DFT results

Sr6Pt2Au (#162), (11-20) slab, thickness t = 11.1 Å
functional: HSE06 hybrid DFT
remark: doubtful: it includes the strain energy of another functional's geometry
surface energy: 0.57 J/m2